DFT results

rhombohedral ordered W₀.₅Mo₀.₅Te₂ in R3m, rhombohedral by HSEsol → theoretical electronic band gap 1.3 eV